Sb2InSn (P4/mmm) (-2% biaxial strain in the (001) plane) was studied in HSE06 (remark: doubtful: the k-mesh, or the interpolation on it, may be too coarse), where its average DOS within approximately ±0.2 eV of the Fermi level equals 0.452 states/eV per atom and its Fermi-surface average of vF equals 9.180 10⁵ m/s.
Within PBEsol, Cs₂NaVI₆ (P3̄m1) (+1.5% shear strain between [1-100] and [0001]) (remark: doubtful: the average over energy may be far from the value at the Fermi level itself, and can even change the other way) is found to have an average DOS within approximately ±0.2 eV of the Fermi level of 0.704 states/eV per atom.
ScHfSb (P4/nmm) was studied in revTPSS, where its average DOS within approximately ±0.2 eV of the Fermi level equals 0.828 states/eV per atom.
Within r2SCAN, Ga7As3Bi4 (R3m) (on the lattice of Al7As3Bi4) is found to have a mean distance to the closest neighbouring atom of 2.579 angstrom and an average distance from the Ga site to its 4 nearest neighbors of 2.630 angstrom.
Ni2V2O7 (C2/c) was studied in r2SCAN (remark: not the ground state), where its largest atomic spin magnetic moment equals 1.636 μ_B.
Within PBEsol, ordered Sr₂Zn₀.₅Cd₀.₅O₃ (C2/m) (at 2 GPa) is found to have a volume per atom of 15.1 Å3/atom.
Within r2SCAN, LaGaSbBi (C222₁) is found to have a calculated bandgap of 0.00 eV.
normal spinel magnesium orthostannate (Fd3̄m) was studied in LAK, where its ΔHf equals -2.57 eV per atom.
Cu₃In₂Ge (Amm2) was studied in PBEsol, where its volume per atom equals 16.2 Å3/atom.
Within HSE06, Hf7Mo (P4/mmm) is found to have a calculated bandgap of 0.00 eV.
molysite (ferric chloride) was studied in r²SCAN+rVV10 (remark: not the ground state), where its largest atomic spin magnetic moment equals 3.989 μ_B. In the lab, FeCl3 (R-3) shows an ordered moment of 4.3 μB (for Fe, 4.2 K).
Within AM05, SiGe (I-4m2) (remark: doubtful: it includes the strain energy of another functional's geometry) is found to have a ΔHf of 0.23 eV per atom.